Simulation summary

We ran optB88-vdW//PBE0-D3(BJ) on the gas-phase reaction Al(EtCp)I2 → AlI2 + EtCp (remark: not checked against measurements) and found that its molar reaction enthalpy at 298 K is 280.2 kJ mol⁻¹.

We ran CCSD(T)//PBE0-D3(BJ) on the gas-phase reaction Be(NEt2)2 → Be(NHEt)(NEt2) + C2H4 (remark: not checked against measurements) and found that its enthalpy change of the reaction at 298 K is 73.5 kJ mol⁻¹.

When the MoCl4 + CH3Cl abstraction channel of the gas-phase MoCl5 + CH3 reaction is calculated with CCSD(T)//ωB97X-D3(BJ) (remark: the same calculation in ωB97M-V missed its lab check on transition metals' reaction enthalpies), the ΔH of reaction at 298 K is -169.0 kJ mol⁻¹.

We ran optB88-vdW//PBE0-D3(BJ) on the gas-phase reaction RuO4 → RuO2 + O2 (remark: not checked against measurements) and found that its molar reaction enthalpy at 298 K is 416.1 kJ mol⁻¹.

We ran ωB97M-V//PBE0-D3(BJ) in PySCF on the gas-phase reaction HiPr-amd → CH3CH(CH3)NHC(CH3)NCHCH3 + CH3 (HiPr-amd: N,N'-diisopropylacetamidine) (remark: not checked against measurements) and found that its molar reaction enthalpy at 298 K is 316.0 kJ mol⁻¹.

When the gas-phase reaction Al(N(CH3)2)2(CH3O) → AlH(N(CH3)2)2 + HCHO is calculated with r²SCAN+rVV10//PBE0-D3(BJ) (remark: not checked against measurements), the molar reaction enthalpy at 298 K is 217.8 kJ mol⁻¹.

When the Si(CH3)3 + H2O abstraction channel of the gas-phase SiH(CH3)3 + OH reaction is calculated with ωB97M-V//ωB97X-D3(BJ), the ΔH of reaction at 298 K is -89.9 kJ mol⁻¹, the ΔrG(100 °C, 1 bar) is -93.9 kJ mol⁻¹, the ΔrG(200 °C, 1 bar) is -94.8 kJ mol⁻¹, the ΔrG(300 °C, 1 bar) is -95.7 kJ mol⁻¹ and the ΔrG(400 °C, 1 bar) is -96.4 kJ mol⁻¹.

When the gas-phase reaction Ti(NEtMe)4 + NH3 → Ti(NH2)(NEtMe)3 + HNEtMe is calculated with ωB97M(2)//PBE0-D3(BJ) (remark: not checked against measurements), the enthalpy change of the reaction at 298 K is 11.4 kJ mol⁻¹.

We ran r²SCAN-D4//PBE0-D3(BJ) on the gas-phase reaction AlMe3 + H2S → AlMe2(SH) + CH4 (remark: not checked against measurements) and found that its enthalpy change of the reaction at 298 K is -126.0 kJ mol⁻¹.

We ran PBE0-D3(BJ)//ωB97X-D3(BJ) on the gas-phase reaction HfI4 + Si(NH2)4 → Hf(NH2)I3 + SiI(NH2)3 (second reactant: a molecular model of an amino group; surface modeled: silicon nitride) (remark: not checked against measurements; the pair has a much lower bound form, so the molecule may stay on the site instead) and found that its ΔH of reaction at 298 K is 36.9 kJ mol⁻¹.

When the gas-phase reaction Si3H8 → SiH3SiH2 + SiH3 is calculated with CCSD(T)//PBE0-D3(BJ) (remark: not checked against measurements), the molar reaction enthalpy at 298 K is 311.1 kJ mol⁻¹.

When the gas-phase ligand-exchange reaction SnCl2 + AlH3 → SnHCl + AlH2Cl is calculated with r²SCAN-D4//ωB97X-D3(BJ) (remark: not checked against measurements), the ΔH of reaction at 298 K is -12.8 kJ mol⁻¹.

We ran r²SCAN-D4//ωB97X-D3(BJ) on the gas-phase oxidative addition Rh(C2H4)2(acac) + HCl → RhH(C2H4)2(acac)Cl (acac: acetylacetonate) (remark: the same calculation in ωB97M-V missed its lab check on transition metals' reaction enthalpies) and found that its ΔH of reaction at 298 K is -13.9 kJ mol⁻¹.

We ran ωB97M-V//PBE0-D3(BJ) on the gas-phase reaction YCl3 + NH3 → YCl2(NH2) + HCl (remark: not checked against measurements) and found that its enthalpy change of the reaction at 298 K is 108.6 kJ mol⁻¹, its ΔG_rxn at 298 K and 1 bar is 107 kJ mol⁻¹, its ΔG_rxn at 500 K and 1 bar is 104 kJ mol⁻¹ and its ΔG_rxn at 700 K and 1 bar is 101 kJ mol⁻¹.

We ran PBE0-D3(BJ) on the gas-phase reaction AsEt3 + HF → AsEt2F + C2H6 and found that its enthalpy change of the reaction at 298 K is -46.7 kJ mol⁻¹ and its molar reaction entropy Δ_rS_m at 298 K and 1 bar is 17 J/(mol K).

We ran PW6B95-D3(BJ)//ωB97X-D3(BJ) on the gas-phase reaction SiH2Cl2 + CH3OH → SiHCl2OCH3 + H2 and found that its ΔH of reaction at 298 K is -108.2 kJ mol⁻¹.

We ran r²SCAN+rVV10//PBE0-D3(BJ) on the gas-phase reaction MoOBr → MoBr + O (remark: not checked against measurements) and found that its molar reaction enthalpy at 298 K is 611.2 kJ mol⁻¹.

When the gas-phase reaction GeH3(NCO) → GeH2 + HNCO is calculated with ωB97M(2)//PBE0-D3(BJ) (remark: not checked against measurements), the enthalpy change of the reaction at 298 K is 190.8 kJ mol⁻¹.

When the gas-phase reaction Al(NEt2)3 → Al(NHEt)(NEt2)2 + C2H4 is calculated with ωB97M-V//PBE0-D3(BJ) (remark: not checked against measurements), the enthalpy change of the reaction at 298 K is 71.1 kJ mol⁻¹, the ΔG_rxn at 298 K and 1 bar is 16 kJ mol⁻¹, the ΔG_rxn at 500 K and 1 bar is -21 kJ mol⁻¹ and the ΔG_rxn at 700 K and 1 bar is -57 kJ mol⁻¹.

We ran ωB97M(2)//PBE0-D3(BJ) on the gas-phase reaction Zn(tBu)Cl → ZnHCl + Me2C=CH2 (remark: not checked against measurements) and found that its enthalpy change of the reaction at 298 K is 79.8 kJ mol⁻¹.

When the gas-phase reaction Zr(OtBu)4 + H2O → Zr(OH)(OtBu)3 + tBuOH is calculated with PBE0-D3(BJ) (remark: not checked against measurements), the enthalpy change of the reaction at 298 K is 17.2 kJ mol⁻¹ and the molar reaction entropy Δ_rS_m at 298 K and 1 bar is 26 J/(mol K).

We ran optB88-vdW//PBE0-D3(BJ) on the gas-phase reaction ScBr3 → ScBr2 + Br (remark: not checked against measurements) and found that its molar reaction enthalpy at 298 K is 426.8 kJ mol⁻¹.

When the gas-phase silylation MoH2Cp2 + Si2H6 → MoH(SiH3)Cp2 + SiH4 is calculated with r²SCAN-D4//ωB97X-D3(BJ) (remark: not checked against measurements), the ΔH of reaction at 298 K is -29.4 kJ mol⁻¹.

We ran PBE0-D3(BJ)//ωB97X-D3(BJ) on the formation of SiH2(CH3)(N(CH3)2) and AlH(CH3)2 from SiH3N(CH3)2 and Al(CH3)3 by gas-phase ligand exchange (remark: not checked against measurements) and found that its ΔH of reaction at 298 K is -3.5 kJ mol⁻¹.